Simulation summary

Zr-Cd compound ZrCd2 [I4/mmm]; r²SCAN; energy of formation -0.14 eV per atom
NbO2Cl [P2_1/m]; r2SCAN+rVV10; energy of formation -2.52 eV per atom
bismuth uranium oxide Bi2UO6 [P-3m1]; r²SCAN; energy of formation -2.21 eV per atom
LiRhBi [P4/nmm]; r2SCAN+rVV10; energy of formation -0.40 eV per atom
TiGeAs [P4/nmm]; r²SCAN; energy of formation -0.58 eV per atom
AlCuPo2 [I-42d]; r2SCAN+rVV10; energy of formation -0.10 eV per atom
Ag2BaO4 [I41/amd]; r²SCAN; energy of formation -0.99 eV per atom
barium palladium cadmium hydride Ba4Pd11Cd2H2 [C2/m]; r²SCAN; energy of formation -0.51 eV per atom
B19 PtV; r2SCAN+rVV10; energy of formation -0.67 eV per atom
indium aluminum iodide InAlI4 [C2/m]; HSE06+D3; energy of formation -0.56 eV per atom
SiSeS [I212121]; r2SCAN+rVV10; energy of formation -0.62 eV per atom
Rb2SiCl6 [Fm-3m]; r2SCAN+rVV10; energy of formation -1.86 eV per atom